Formula  Space group  Functional  CIELAB lightness L*  CIELAB red-green coordinate a*  Color parameter b*  Chroma C*
ScZrSeS  R3m, rhombohedral  r²SCAN  80  -6  16  17
intermetallic Ca2Pd3Al9  Cmcm, orthorhombic  r²SCAN  81  0.00  0.00  0.00